First-principles data

crystal & symmetry & case & method & result \\
\hline
AlNbO4 & P21212, orthorhombic & -1% biaxial strain in the (100) plane & PBEsol & largest Al–ligand distance in the first coordination shell 1.988 Å; (100) out-of-plane strain 1.070 % \\
Hf4Ir2Co & R-3m, rhombohedral & - & TM & net spin moment 0.14 Bohr magnetons per atom \\